First-principles data

At the rev-vdW-DF2//r²SCAN+rVV10 level, the reaction MoF6 → MoF5* + F* on adsorbate-free (111) surface of CoSi<sub>2</sub> whose outermost trilayer is Si-Co-Si (1.10 nm² supercell) (remark: r2SCAN+rVV10 missed its lab check on barriers; a higher saddle may lie on the way; a lower path may exist; a structure isn't fully relaxed; other bonds change too; the saddle covers only part of the step; the saddle may be that of another motion) shows a transition-state energy (relative to the separated reactants) of -1.38 eV.
According to r²SCAN+rVV10, the reaction [C4H9S]* + Hf(NMe2)4 → NMe2* + [C4H9S]Hf(NMe2)3 (Hf(NMe2)4 = tetrakis(dimethylamido)hafnium) at a full inhibitor layer of butanethiol (bound by BuSH → C4H9S* + ½ H2; 7.0 per nm²), less one molecule per cell, on bare rhodium(111) (0.99 nm² supercell) (remark: not checked against measurements; a surface atom is drawn up, over an unknown barrier; an inhibitor lifts off the surface, over an unknown barrier; from a constrained structure, not a true saddle; r2SCAN+rVV10's magnetism here may be an artefact; the reference layer relaxed to a lower form) has a transition-state energy (relative to the separated reactants) of 3.18 eV and an activation barrier (from the adsorbed state) of 3.82 eV.
At the optB88-vdW//r²SCAN+rVV10 level, the reaction [C4H9S]* + MoCl5 → Cl* + [C4H9S]MoCl4 at a full inhibitor layer of butanethiol (bound by BuSH → C4H9S* + ½ H2; 5.9 per nm²), less one molecule per cell, on bare copper(100) (1.01 nm² supercell) (remark: not checked against measurements; the reference layer relaxed to a lower form; the top may be a constrained point on the way into the layer) shows a transition-state energy (relative to the separated reactants) of -1.36 eV.
At the r²SCAN+rVV10 level, the reaction O-H* + MoCl5 → O-MoCl4* + HCl at a full inhibitor layer of acetylacetone (enol) (bound by Hacac + OH* → C5H7O2* + H2O; 3.3 per nm²) on amorphous HfO<sub>2</sub> film surface with an areal OH density of 6.7/nm² (1.19 nm² supercell) (remark: not checked against measurements; from a constrained structure, not a true saddle; one patch of a glass that a learned potential made) shows a transition-state energy (relative to the separated reactants) of 0.01 eV and a shift of the transition-state energy by the inhibitor (inhibited less uninhibited surface, each at its best site) of 1.95 eV.
At the optB88-vdW//r²SCAN+rVV10 level, the reaction HfCl4 → HfCl3* + Cl* at a full inhibitor layer of (dimethylamino)trimethylsilane (bound by SiMe3(NMe2) + H* → SiC3H9* + C2H7N; 2.8 per nm²) on hydroxyl-covered wurtzite ZnO(0001) (bridging OH coverage 5.6 nm⁻²) (1.44 nm² supercell) (remark: not checked against measurements; the polar slab has an unscreened field) shows a transition-state energy (relative to the separated reactants) of 0.75 eV and an activation barrier (from the adsorbed state) of 1.19 eV.
According to r²SCAN+rVV10, the reaction Ru(EtCp)2 → C14H17Ru* + H* (by C-H scission; Ru(EtCp)2 = bis(ethylcyclopentadienyl)ruthenium) on bare Pnma-NiSi(010) (b < a, c) (1.13 nm² supercell) (remark: this method missed its lab check on barriers; a higher saddle may lie on the way; crowded by its periodic images; the slab has a lower form) has a transition-state energy (relative to the separated reactants) of -1.34 eV.
At the optB88-vdW//r²SCAN+rVV10 level, the reaction [C5H4N]H* + HfCl4 → [C5H4N]HfCl3* + HCl at a full inhibitor layer of pyridine (bound by pyridine → C5H4N* + H*; 2.0 per nm²) on a-MoO<sub>3</sub> surface (4.1 OH nm⁻²) representing the native oxide of molybdenum (1.46 nm² supercell) (remark: not checked against measurements; from a constrained structure, not a true saddle; one patch of a glass that a learned potential made) shows a transition-state energy (relative to the separated reactants) of -0.01 eV.
At the rev-vdW-DF2//r²SCAN+rVV10 level, the reaction [C4H9S]* + Ru(EtCp)2 → EtCp* + [C4H9S]Ru(EtCp) (Ru(EtCp)2 = bis(ethylcyclopentadienyl)ruthenium) at a full inhibitor layer of butanethiol (bound by BuSH → C4H9S* + ½ H2; 5.7 per nm²) on Ru(0001), with a quarter layer of O in hcp hollows (2×2) (1.76 nm² cell) (remark: not checked against measurements; a surface atom is drawn up, over an unknown barrier; from a constrained structure, not a true saddle) shows a transition-state energy (relative to the separated reactants) of 7.74 eV and an activation barrier (from the adsorbed state) of 8.19 eV.
According to optB88-vdW//r²SCAN+rVV10, the reaction C4H10N* + H2 → BuNH2 + H* at a full inhibitor layer of butylamine (bound by BuNH2 → C4H10N* + ½ H2; 5.9 per nm²) on bare molybdenum(110) (1.54 nm² supercell) (remark: r2SCAN+rVV10 missed its lab check on layers' densities and losses; a barrierless path may exist; a higher saddle may lie on the way) has a transition-state energy (relative to the separated reactants) of 0.44 eV and a largest barrier from a minimum on the path itself of 1.58 eV.
According to HSE06-D3(BJ)//r²SCAN+rVV10, the reaction [C8H17O3P]H* + MoO2Cl2 → [C8H17O3P]MoO2Cl* + HCl at a full inhibitor layer of octylphosphonic acid (bound by OctPO3H2 + NH2* → PC8H18O3* + NH3; 4.3 per nm²), less one molecule per cell, on amorphous Si3N4 with 4.3 NH2 and 4.3 NH per nm² (1.16 nm² cell) (remark: not checked against measurements; an unconfirmed saddle; its edge-sharing tetrahedra may be unusually reactive; one patch of a glass that a learned potential made; the reference layer relaxed to a lower form; the slab has a lower form) has a transition-state energy (relative to the separated reactants) of -0.06 eV and an activation barrier (from the adsorbed state) of 0.55 eV.
According to optB88-vdW//r²SCAN+rVV10, the reaction Si2Cl6 → Si2Cl5* + Cl* at a full inhibitor layer of butanethiol (bound by BuSH → C4H9S* + ½ H2; 6.1 per nm²) on bare tungsten(110) (1.48 nm² supercell) (remark: not checked against measurements; from a constrained structure, not a true saddle; the inhibitors move aside, over an unknown barrier) has a transition-state energy (relative to the separated reactants) of 6.74 eV, an activation barrier (from the adsorbed state) of 7.23 eV and a shift of the transition-state energy by the inhibitor (inhibited less uninhibited surface, each at its best site) of 7.24 eV.
At the rev-vdW-DF2//r²SCAN+rVV10 level, the reaction Ge-H* + Ru(EtCp)2 → Ge-Ru(EtCp)* + EtCpH (Ru(EtCp)2 = bis(ethylcyclopentadienyl)ruthenium) at a full inhibitor layer of (dimethylamino)trimethylsilane (bound by SiMe3(NMe2) + H* → SiC3H9* + C2H7N; 3.3 per nm²), less one molecule per cell, on Si<sub>0.5</sub>Ge<sub>0.5</sub>(100):OH,H with OH on Si and H on Ge in each dimer, alternating sides along the row (1.22 nm² supercell) (remark: not checked against measurements; a higher saddle may lie on the way; from a constrained structure, not a true saddle; one random arrangement of the alloy) shows a transition-state energy (relative to the separated reactants) of 2.73 eV, an activation barrier (from the adsorbed state) of 3.57 eV and a shift of the transition-state energy by the inhibitor (inhibited less uninhibited surface, each at its best site) of 1.74 eV.
According to rev-vdW-DF2//r²SCAN+rVV10, the reaction RuCpEt(CO)2 → Ru(C5H5)Et(CO)* + CO (RuCpEt(CO)2 = dicarbonyl(cyclopentadienyl)(ethyl)ruthenium) at a full inhibitor layer of bis(dimethylamino)dimethylsilane (bound by SiMe2(NMe2)2 + H* → SiC4H12N* + C2H7N; 2.1 per nm²), less one molecule per cell, on amorphous SiO2 with 4.1 OH per nm² (1.45 nm² cell) (remark: not checked against measurements; from a constrained structure, not a true saddle; one patch of a glass that a learned potential made; the reference layer relaxed to a lower form; the slab has a lower form) has a transition-state energy (relative to the separated reactants) of 2.03 eV, an activation barrier (from the adsorbed state) of 2.75 eV and a shift of the transition-state energy by the inhibitor (inhibited less uninhibited surface, each at its best site) of 0.62 eV.
According to optB88-vdW//r²SCAN+rVV10, the reaction Ru(dmbd)(CO)3 → C9H9O3Ru* + H* (by C-H scission, with the H going to the surface's N; Ru(dmbd)(CO)3 = tricarbonyl(2,3-dimethylbutadiene)ruthenium) on bare c-TaN(100) (distorted) (1.54 nm² supercell) (remark: r2SCAN+rVV10 missed its lab check on barriers; a structure isn't fully relaxed; its electronic state is in doubt; the ideal slab's distortion is peculiar to this cell) has a transition-state energy (relative to the separated reactants) of -1.14 eV.
At the optB88-vdW//r²SCAN+rVV10 level, the reaction Ru(tmm)(CO)3 → RuC7H6O3* (in which the surface's O-H bond parts; Ru(tmm)(CO)3 = tricarbonyl(trimethylenemethane)ruthenium) at a full inhibitor layer of butanethiol (bound by BuSH + OH* → C4H9S* + H2O; 5.8 per nm²) on hydroxylated hexagonal La<sub>2</sub>O<sub>3</sub>(0001) (10.0 OH/nm²) (1.20 nm² supercell) (remark: not checked against measurements; from a constrained structure, not a true saddle; the slab has a lower form; the surface has many forms, and lower ones may exist) shows a transition-state energy (relative to the separated reactants) of 5.52 eV, an activation barrier (from the adsorbed state) of 5.99 eV and a shift of the transition-state energy by the inhibitor (inhibited less uninhibited surface, each at its best site) of 5.74 eV.
According to optB88-vdW//r²SCAN+rVV10, the reaction C2H3O2* + H2O → AcOH + OH* at a full inhibitor layer of acetic acid (bound by AcOH → C2H3O2* + ½ H2; 7.2 per nm²) on bare Pt(111) (1.67 nm² cell) (remark: r2SCAN+rVV10 missed its lab check on layers' densities and losses; a higher saddle may lie on the way) has a transition-state energy (relative to the separated reactants) of 0.14 eV.
According to rev-vdW-DF2//r²SCAN+rVV10, the reaction [C6H4N3]* + Mo(CO)6 → [C6H4N3]Mo(CO)5* + CO at a full inhibitor layer of benzotriazole (bound by benzotriazole → C6H4N3* + ½ H2; 5.0 per nm²), less one molecule per cell, on clean TiN(100) (1.78 nm² supercell) (remark: not checked against measurements; from a constrained structure, not a true saddle) has a transition-state energy (relative to the separated reactants) of 4.29 eV and an activation barrier (from the adsorbed state) of 4.61 eV.
At the optB88-vdW//r²SCAN+rVV10 level, the reaction O-[C6H11]* + MoCl5 → O-MoCl4* + [C6H11]Cl* at a full inhibitor layer of 3-hexyne (bound by hexyne + H* → C6H11*; 2.8 per nm²) on (0001) surface of wurtzite CoO bearing 5.7 bridging OH groups per square nanometre, representing cobalt native oxide (1.40 nm² supercell) (remark: not checked against measurements; a higher saddle may lie on the way; an unconfirmed saddle; other bonds change too; this method nearly closes the oxide's gap) shows a transition-state energy (relative to the separated reactants) of 1.42 eV.
At the HSE06-D3(BJ)//r²SCAN+rVV10 level, the reaction O-H* + MoO2(acac)2 → O-MoO2(acac)* + Hacac (MoO2(acac)2 = bis(acetylacetonato)dioxomolybdenum) on Cu2O(100) with 5.6 bridging OH per nm² (a model of copper's native oxide) (1.43 nm² cell) (remark: r2SCAN+rVV10 missed its lab check on barriers; a lower path may exist; crowded by its periodic images; the saddle covers only part of the step) shows a transition-state energy (relative to the separated reactants) of -1.04 eV.
According to HSE06-D3(BJ)//r²SCAN+rVV10, the reaction O-H* + MoO2(acac)2 → O-MoO2(acac)* + Hacac (MoO2(acac)2 = bis(acetylacetonato)dioxomolybdenum) at a full inhibitor layer of acetic acid (bound by AcOH + OH* → C2H3O2* + H2O; 5.4 per nm²), less one molecule per cell, on amorphous Al<sub>2</sub>O<sub>3</sub> film surface with an areal OH density of 7.2/nm² (1.11 nm² supercell) (remark: not checked against measurements; one patch of a glass that a learned potential made; the inhibitors move aside, over an unknown barrier; the reference layer relaxed to a lower form; the slab has a lower form) has a transition-state energy (relative to the separated reactants) of 1.35 eV, an activation barrier (from the adsorbed state) of 2.56 eV, a reaction energy (from the separated reactants to the adsorbed products) of 1.10 eV and a reaction energy (from the separated reactants to the separated products) of -0.17 eV.